* product complex of the gas-phase protolysis Al(CH3CH(CH3)O)(CH3)2 + CH3CH2OH → Al(CH3CH2O)(CH3)2 + CH3CH(CH3)OH, singlet: ωB97X-D3(BJ) r(H–O) for the bond made in the reaction 0.97 Å, H-O Mayer bond order (bond formed by the reaction) 0.91